Calculated properties

| Crystal | Case | Method | Shortest Al-Ni distance from the solute [Å] | Shortest Al-Si distance from the solute [Å] | Bader charge of the Al solute [e] | Voronoi volume of the Al solute [Å³] |
|---|---|---|---|---|---|---|
| Al replacing Si at the (110) twin boundary in NiSi with the MnP structure | most stable site, solute coverage of 1 atom per 0.68 nm² | DFT-r2SCAN | 2.39 | 2.52 | 2.01 | 12.4 |